Simulation summary

[r2SCAN] C5Ta2TiW2 in I4/mmm: heat of formation = -0.45 eV per atom